Computed values

compound  symmetry  case  theory  electron work function [eV]
(0 1 3) Mo2CoB2 surface  Immm  non-spin-polarized  DFT (r2SCAN)  4.68
(0001) ordered Hg0.5Cd1.5Pb surface  R-3m  -  DFT (r2SCAN)  4.02
Nb3Mo3Al2  R32  (01-12) surface  DFT (r2SCAN)  4.39
(3 0 1) LiSr8 surface  I4/mmm  -  DFT (r2SCAN)  2.60
(1 0 0) YTa2N4 surface  Pnma  -  DFT (r2SCAN)  2.71
Ti2NbSn  Cmcm  (110) surface  DFT (r2SCAN)  4.20
(2 0 1) Ho2Cu2Zn surface  P4/mbm  -  DFT (r2SCAN)  3.58
(0001) Li3PdCu3 surface  P6_3/m  -  DFT (r2SCAN)  3.55
(0 0 1) BaNi2Al5 surface  Immm  non-spin-polarized  DFT (r2SCAN)  2.99
(3 0 1) Ni5Pd4 surface  I4/mmm  -  DFT (r2SCAN)  4.73
(0 1 0) β-TiCu3 surface  -  -  DFT (r2SCAN)  4.55
(1 0 1) ordered NiSn0.75Si0.25 surface  P2_1/m  non-spin-polarized  DFT (r2SCAN)  4.44